DFT results

Q: What does rev-vdW-DF2//r2SCAN+rVV10 give for the reaction O(g) → O(surface) on Al(110) slab, initially bare, with O surface coverage of 13.3 atoms per square nanometre (cell area 0.90 nm²) (remark: r2SCAN+rVV10 missed its lab check; a rebuilt layer, which a real surface needn't reach)?
A: The mean reaction energy (from zero up to this coverage) is -7.87 eV.